{"compound": "MoO2Cl2 on a Si(100)-(2×1) slab whose dimer atoms each carry one F", "system": "undissociated, 0.85 molecules/nm²", "method": "r2SCAN+rVV10", "remark": "a bond of the surface opens", "vacuum level shift on adsorption [eV]": -0.17}
{"compound": "C2H2 adsorbed on α-cristobalite SiO2(101) with 2.4 OSiMe3 and 2.4 OH per nm²", "system": "coverage 0.61 per nm², intact", "method": "r2SCAN+rVV10", "remark": "one of several forms of this termination; at best metastable, as a reacted form is lower in r2SCAN+rVV10", "vacuum level shift on adsorption [eV]": -0.03}
{"compound": "Si2H6 on fluorinated m-ZrO2(-111), surface F density 18.0 × 10¹⁴ cm⁻²", "system": "undissociated, 0.75 molecules/nm²", "method": "r2SCAN+rVV10", "remark": "the surface is metastable, as it has a lower form", "vacuum level shift on adsorption [eV]": -0.42}
{"compound": "Si2H6 on fluorinated m-HfO2(-111), surface F density 18.3 × 10¹⁴ cm⁻²", "system": "undissociated, 0.76 molecules/nm²", "method": "r2SCAN+rVV10", "remark": "the surface is metastable, as it has a lower form", "vacuum level shift on adsorption [eV]": -0.45}
{"compound": "C2H2/hydroxylated α-Al2O3(0001), bridging OH density 15.3 nm⁻²", "system": "undissociated, 0.73 molecules/nm²", "method": "r2SCAN+rVV10", "vacuum level shift on adsorption [eV]": 0.02}
{"compound": "Si2H6-adsorbed hydroxylated anatase TiO2 (001) surface, 4.7 terminal OH groups/nm²", "system": "undissociated, 0.78 molecules/nm²", "method": "r2SCAN+rVV10", "remark": "the real surface's reconstruction is left out; at best metastable, as a reacted form is lower in r2SCAN+rVV10", "vacuum level shift on adsorption [eV]": -0.05}
{"compound": "Si2H6 on the unhydroxylated, clean rutile SnO2(110) slab", "system": "undissociated, 0.78 molecules/nm²", "method": "r2SCAN+rVV10", "remark": "at best metastable, as a reacted form is lower in r2SCAN+rVV10", "vacuum level shift on adsorption [eV]": -0.90}